Compound & System & Theory & Remark & Result \\
\hline
amorphous Si3N4 surface with 4.3 NH2 nm⁻² and 4.3 NH nm⁻² & tetrakis(tert-butoxo)hafnium adsorbed on a full inhibitor layer of butanal (bound by butanal → C4H8O*; 0.9 per nm²), slab cell with a surface area of 1.16 nm² & r²SCAN+rVV10 & crowded by its periodic images; one patch of a glass that a learned potential made; the slab has a lower form & closest approach of the molecule's O to any surface H atom 2.12 Å; z(Hf, precursor) − z(top heavy atom, undisturbed layer) -1.2 Å; net QTAIM (Bader) charge of the adsorbed species 0.00 e \\
a-Al2O3 (7.2 OH/nm²) & Mo(CO)6 adsorbed on a full inhibitor layer of 1,2,4-triazole (bound by triazole + OH* → C2H2N3* + H2O; 2.7 per nm²), slab cell with a surface area of 1.11 nm² & r²SCAN+rVV10 & one patch of a glass that a learned potential made; the slab has a lower form & closest approach of the molecule's O to any surface H atom 2.26 Å; z(Mo, precursor) − z(top heavy atom, undisturbed layer) 0.9 Å; net QTAIM (Bader) charge of the adsorbed species -0.02 e \\